| Compound | System | Method | Remark | Result |
|---|---|---|---|---|
| CH3NCH2 on N-terminated ε-TaN(10-11) | - | detailed balance with unit sticking on optB88-vdW//rev-vdW-DF2 | the same calculation in rev-vdW-DF2 missed its lab check on binding energies | lg(k_des/s⁻¹) at T = 200 °C -16.1; lg(k_des/s⁻¹) at T = 300 °C -10.2; lg(k_des/s⁻¹) at T = 400 °C -6.1 |
| monoclinic hafnium oxide | Fe interstitial, charge -1, spin 1/2, about C1 symmetry, nucleus: Hf with 7 O at 2.08 to 2.28 Å and 1 Fe at 2.74 Å, 2.74 Å from the atom with the most spin | hybrid DFT (HSE06) | hardly checked against measurements for such a metal; the orbital term is left out, and may be large; the isotropic part lacks core polarization | principal component of A(¹⁷⁷Hf) with the smallest absolute value -5.90 MHz; intermediate-magnitude principal value of the ¹⁷⁷Hf hyperfine tensor -8.92 MHz; ¹⁷⁷Hf A-tensor eigenvalue of largest magnitude -17.3 MHz |
| Si(100)-(2×1), with one F on each dimer atom | surface Si atom (bonded to 3 Si, and to Cl of the adsorbate; 1.5 Å below the adsorbate-free surface's top heavy atom) beside reacted HfCl4 (split into Cl3FHf (with F from the slab, on F) and Cl (on Si)), coverage 0.85 per nm² | PBEsol ΔSCF on r2SCAN+rVV10 geometries | its lab check passed, but had no case like this; other products may be lower | Si 2p3/2 BE (vs. E_vac of the adsorbate-free surface, one-point calibration to experiment) 106.36 eV; silicon 2p3/2 core-electron binding energy shift (ΔCEBE) from the same level in the substrate 0.72 eV |
| isolated neutral Nb–Ir atom pair | lowest state found, referenced to the free atoms | scalar-relativistic ωB97M-V | not checked against measurements; lacks spin-orbit coupling, which matters here | pair interaction energy at an interatomic distance of 1.1 Å 137.8 eV; pair interaction energy at an interatomic distance of 1.2 Å 82.33 eV; pair interaction energy at an interatomic distance of 1.3 Å 47.97 eV; pair interaction energy at an interatomic distance of 1.4 Å 26.47 eV; pair interaction energy at an interatomic distance of 1.5 Å 13.27 eV; pair interaction energy at an interatomic distance of 1.6 Å 5.273 eV |